First-principles data

| Compound | Space group | System | Method | Remark | Highest Γ-point phonon frequency [1/cm] |
|---|---|---|---|---|---|
| GaAlNP | #160 | - | GGA-PBEsol | without LO-TO splitting | 667 |
| Be4Zn2S3Se3 | #156 | - | PET-OMAD-S (machine-learned potential) | without LO-TO splitting | 605 |
| Ti3SiN2 | P63/mmc | - | PET-MAD-S 1.6 (machine-learned potential) | without LO-TO splitting | 560 |
| Lu2O2Te | P-3m1 | - | r²SCAN | without LO-TO splitting | 479 |
| SrNiGaGe2 | #107 | - | MACE-MPA-0 (machine-learned potential) | without LO-TO splitting | 213 |
| TiWCoCu | #47 | uniaxially strained by +2% along [001] | r²SCAN | without LO-TO splitting | 330 |
| MgBePb2P4 | #82 | - | GGA-PBEsol | without LO-TO splitting | 558 |
| Ta2WTi | #225 | - | PET-OMat-S (machine-learned potential) | without LO-TO splitting | 216 |
| Ni2RhAl | #123 | in the Pt2RhAl lattice | HSE | without LO-TO splitting | 216 |
| NaGeSb | #156 | - | r²SCAN | without LO-TO splitting | 227 |
| LaCu2HgSi | #107 | in the LaZn2HgSi lattice | HSE | without LO-TO splitting | 285 |
| RbPbSbCl6 | #149 | under 0.5 GPa | GGA-PBEsol | without LO-TO splitting | 244 |
| NbGa3 | #139 | - | HSE | without LO-TO splitting | 249 |
| ordered Hg0.25Cd0.75O | #47 | uniaxially strained by +1.5% along [010] | PET-OMat-S (machine-learned potential) | without LO-TO splitting | 374 |
| LaZnSi | #187 | - | HSE | without LO-TO splitting | 321 |
| IrPtCuAl | #216 | - | GGA-PBEsol | without LO-TO splitting | 305 |